Computed values

Calculations on an unsupported (110) film with a thickness of 0.68 nm, made of MoSi2 in I4/mmm, no. 139 (3 atomic layers, with 5.6 N atoms/nm² adsorbed in an ordered layer on the top face) with r²SCAN (remark: this method missed its lab check on elements' work functions) yield a work function (mean of the top and bottom faces) of 4.62 eV.